Calculated properties

Within DFT (r2SCAN), the (110) face of tetragonal Cr8W (I4/mmm) (12.1-Å-thick slab) is found to have a mean NN distance of 2.420 angstrom, a slab thickness between the outermost nuclei of 10.17 angstrom and a shortest nearest-neighbor distance of 2.385 angstrom.
A (101) thin film of Cu2V (t_film ≈ 10 Å, surface ∥ parent {331}_cubic, outermost Cu → Ag) was studied in DFT (PBEsol), where its mean NN distance equals 2.464 angstrom, its geometric thickness (center to center of the outermost atoms) equals 9.388 angstrom and its distance from a substituent to the closest unsubstituted atom of the slab equals 2.647 angstrom.
The (101) surface of ZrW4Mo5 (P4/mmm) (6.2 Å film) was studied in DFT (r2SCAN), where its mean NN distance equals 2.571 angstrom, its slab thickness between the outermost nuclei equals 5.569 angstrom and its shortest nearest-neighbor distance equals 2.513 angstrom.
A sheet of Pt2S3Se (Cm) (2 layers) was studied in HSE06+D3, where its mean NN distance equals 2.387 angstrom, its geometric thickness (center to center of the outermost atoms) equals 7.897 angstrom and its avg. interlayer spacing equals 5.295 angstrom.
A (111) thin film of Pb3Yb (thickness ~8 Å, In replacing the outermost Pb atoms) was studied in DFT (PBEsol), where its mean NN distance equals 3.316 angstrom, its geometric thickness (center to center of the outermost atoms) equals 5.497 angstrom and its distance from a substituent to the closest unsubstituted atom of the slab equals 3.364 angstrom.
Within DFT (r2SCAN), the (100) face of tetragonal TiZrSi (P4/nmm) (7.5-Å-thick slab) is found to have a mean NN distance of 2.653 angstrom, a slab thickness between the outermost nuclei of 5.826 angstrom and a shortest nearest-neighbor distance of 2.607 angstrom.
Within DFT (r2SCAN), the (110) face of cubic NiPdSb (F-43m) (8.3-Å-thick slab) is found to have a mean NN distance of 2.522 angstrom, a slab thickness between the outermost nuclei of 6.259 angstrom and a shortest nearest-neighbor distance of 2.509 angstrom.
The (100) face of orthorhombic BaRbBr3 (Pmmn) (4.9-Å-thick slab) was studied in hybrid DFT (HSE06), where its mean NN distance equals 3.138 angstrom, its slab thickness between the outermost nuclei equals 3.555 angstrom and its shortest nearest-neighbor distance equals 3.091 angstrom.
The (11-20) face of rhombohedral TaTiCN (R3m) (4.6-Å-thick slab) was studied in DFT (r2SCAN), where its mean NN distance equals 2.091 angstrom, its slab thickness between the outermost nuclei equals 3.198 angstrom and its shortest nearest-neighbor distance equals 2.037 angstrom.
Within hybrid DFT (HSE06), the (100) face of orthorhombic InZnNO (Pca2_1) (5.9-Å-thick slab) is found to have a mean NN distance of 1.920 angstrom, a slab thickness between the outermost nuclei of 4.446 angstrom and a shortest nearest-neighbor distance of 1.868 angstrom.
The (110) face of monoclinic Zn2Sr3Ba (C2/m) (4.3-Å-thick slab) was studied in DFT (r2SCAN), where its mean NN distance equals 2.969 angstrom, its slab thickness between the outermost nuclei equals 3.317 angstrom and its shortest nearest-neighbor distance equals 2.455 angstrom.
The (110) face of monoclinic TaCuSrS4 (P2_1/m) (9.2-Å-thick slab) was studied in DFT (r2SCAN), where its mean NN distance equals 2.319 angstrom, its slab thickness between the outermost nuclei equals 7.780 angstrom and its shortest nearest-neighbor distance equals 2.188 angstrom.
The (110) face of cubic beryllium monoxide (F-43m) (5.4-Å-thick slab) was studied in hybrid DFT (HSE06), where its mean NN distance equals 1.561 angstrom, its slab thickness between the outermost nuclei equals 3.969 angstrom and its shortest nearest-neighbor distance equals 1.524 angstrom.
The (110) surface of Sc5Ag4In (P4/mmm) (4.8 Å film) was studied in DFT (r2SCAN), where its mean NN distance equals 2.790 angstrom, its slab thickness between the outermost nuclei equals 3.295 angstrom and its shortest nearest-neighbor distance equals 2.760 angstrom.
A (110) thin film of BiPdCa (thickness ~7 Å, La replacing the outermost Ca atoms) was studied in DFT (PBEsol), where its mean NN distance equals 2.844 angstrom, its geometric thickness (center to center of the outermost atoms) equals 4.988 angstrom and its distance from a substituent to the closest unsubstituted atom of the slab equals 2.907 angstrom.
The (111) face of cubic Ir6Sc2B (Fm-3m) (9.2-Å-thick slab) was studied in DFT (r2SCAN), where its mean NN distance equals 2.233 angstrom, its slab thickness between the outermost nuclei equals 7.052 angstrom and its shortest nearest-neighbor distance equals 2.055 angstrom.
The (110) face of tetragonal Rh4Ir (I4/m) (12.7-Å-thick slab) was studied in DFT (r2SCAN), where its mean NN distance equals 2.627 angstrom, its slab thickness between the outermost nuclei equals 11.65 angstrom and its shortest nearest-neighbor distance equals 2.579 angstrom.
The (11-20) face of 2H-gold (8.5-Å-thick slab) was studied in DFT (r2SCAN), where its mean NN distance equals 2.773 angstrom, its slab thickness between the outermost nuclei equals 6.982 angstrom and its shortest nearest-neighbor distance equals 2.741 angstrom.
The (100) face of tetragonal Zn5NiTi2 (I4/mmm) (3.8-Å-thick slab) was studied in DFT (PBEsol), where its mean NN distance equals 2.509 angstrom, its slab thickness between the outermost nuclei equals 2.650 angstrom and its shortest nearest-neighbor distance equals 2.425 angstrom.
Within DFT (PBEsol), the (11-20) face of rhombohedral PdCo6 (R-3m) (5.0-Å-thick slab) is found to have a mean NN distance of 2.361 angstrom, a slab thickness between the outermost nuclei of 4.231 angstrom and a shortest nearest-neighbor distance of 2.326 angstrom.
The (001) face of tetragonal Ni2Ir (I4/mmm) (15.4-Å-thick slab) was studied in DFT (r2SCAN), where its mean NN distance equals 2.488 angstrom, its slab thickness between the outermost nuclei equals 13.59 angstrom and its shortest nearest-neighbor distance equals 2.465 angstrom.
The (100) surface of RbLiCl2 (P4/nmm) (4.7 Å film) was studied in hybrid DFT (HSE06), where its mean NN distance equals 2.532 angstrom, its slab thickness between the outermost nuclei equals 2.657 angstrom and its shortest nearest-neighbor distance equals 2.287 angstrom.
The (10-10) face of hexagonal RuScSi (P-62m) (5.9-Å-thick slab) was studied in DFT (r2SCAN), where its mean NN distance equals 2.524 angstrom, its slab thickness between the outermost nuclei equals 4.589 angstrom and its shortest nearest-neighbor distance equals 2.380 angstrom.
Within hybrid DFT (HSE06), the (010) surface of CsTlCu2Cl4 (I222) (7.9 Å film) is found to have a mean NN distance of 2.401 angstrom, a slab thickness between the outermost nuclei of 6.670 angstrom and a shortest nearest-neighbor distance of 2.109 angstrom.
Within DFT (PBEsol), the (100) surface of SrCrNiP2 (I-4m2) (7.6 Å film) (remark: doubtful) is found to have a mean NN distance of 2.372 angstrom, a slab thickness between the outermost nuclei of 5.999 angstrom and a shortest nearest-neighbor distance of 2.146 angstrom.
An ultrathin sheet of monoclinic Mo2W3S6Se4 (Cm) (2 layers thick) was studied in r2SCAN+D3(BJ), where its mean NN distance equals 2.432 angstrom, its geometric thickness (center to center of the outermost atoms) equals 9.945 angstrom and its avg. interlayer spacing equals 6.370 angstrom.
A (100) thin film of MoV2Nb8 (~8 Å thick, indexed on the ordered crystal's axes, outermost V replaced by Ti) was studied in DFT (PBEsol), where its mean NN distance equals 2.694 angstrom, its geometric thickness (center to center of the outermost atoms) equals 6.500 angstrom and its distance from a substituent to the closest unsubstituted atom of the slab equals 2.640 angstrom.
Within DFT (r2SCAN), the (110) face of tetragonal RhMg2 (I4/mmm) (11.2-Å-thick slab) is found to have a mean NN distance of 2.639 angstrom, a slab thickness between the outermost nuclei of 9.043 angstrom and a shortest nearest-neighbor distance of 2.588 angstrom.
The (100) face of tetragonal ZnCu2Au (I4/mmm) (7.5-Å-thick slab) was studied in DFT (r2SCAN), where its mean NN distance equals 2.601 angstrom, its slab thickness between the outermost nuclei equals 5.693 angstrom and its shortest nearest-neighbor distance equals 2.567 angstrom.
The (110) face of tetragonal InPt2Hf2Sb (I-42d) (6.7-Å-thick slab) was studied in DFT (r2SCAN), where its mean NN distance equals 2.696 angstrom, its slab thickness between the outermost nuclei equals 4.847 angstrom and its shortest nearest-neighbor distance equals 2.623 angstrom.
The (100) face of orthorhombic Hf2N2Se (Immm) (5.3-Å-thick slab) was studied in DFT (r2SCAN), where its mean NN distance equals 2.179 angstrom, its slab thickness between the outermost nuclei equals 3.633 angstrom and its shortest nearest-neighbor distance equals 1.988 angstrom.
The (10-10) face of hexagonal NiScMg (P-62m) (6.1-Å-thick slab) was studied in DFT (r2SCAN), where its mean NN distance equals 2.568 angstrom, its slab thickness between the outermost nuclei equals 4.593 angstrom and its shortest nearest-neighbor distance equals 2.510 angstrom.